Calculations on B2NP (space group P3m1) with DFT (PBEsol) yield a volume of 8.7 Å³ per atom. With PBE+D3, we obtain for the point defect Cl_S in ordered CdS0.5Se0.5 (space group R-3m) (25% Cl substitution) (remark: doubtful) a density of states within about 0.4 eV of the Fermi level of 0.098 states/eV per atom. With DFT (r2SCAN), we obtain for the (11-20) face of NiSnSb2 (space group R3m) (6.3-Å-thick slab) a density of states within about 0.2 eV of the Fermi level of 0.692 states/eV per atom. With DFT (PBEsol), we obtain for the (100) face of RuCuAl4 (space group I422) (8.9-Å-thick slab) a surface energy of 1.85 J/m².